crystal; symmetry; system; method; remark; CBM effective mass [m_e]
Sn2HfGeP4; Cm; -; GGA-PBE; -; 0.53
ZrPI; P3m1, No. 156; -; PBE+D3(BJ); -; 0.67
GaSe; -; sheet; PW91; -; 0.15
ScGaAlN3; I4mm; -3% biaxial strain in the (001) plane; revPBE; -; 0.24
SnSi9; I-4, No. 82; -; LDA; doubtful; 0.25
Al3Sc3In2N8; Pm, No. 6; on the lattice of In2Ga3Al3N8; GGA-PBEsol; -; 0.33
Sn2BiAuO6; Pmm2, No. 25; -; GGA-PBE; -; 0.65
Na2KSbBr6; P4/m, No. 83; -; PBE+D3(BJ); -; 0.18
Zn3CdO4; Cm, No. 8; at 12 GPa; GGA-PBE; -; 0.09
InAlSc2N4; Pmm2, No. 25; -; GGA-PBEsol; -; 0.54
Pt2Hf2Se3S5; -; two-dimensional structure, +0.75% biaxial strain in its plane; GGA-PBEsol; -; 0.69
InCsSeTe; Fmmm, No. 69; -; GGA-PBEsol; -; 0.36
Zn5Ge3O8; Cm, No. 8; at 1 GPa; LDA; -; 0.21
Sn2MgTeO6; Fm-3m, No. 225; on the lattice of MgPb2TeO6; TPSS; -; 0.48
2H-MoTe2; P63/mmc; +0.75% biaxial strain in the (0001) plane; LDA; -; 0.51
Al2PAs; R3m, No. 160; -; GGA-PBE; -; 0.32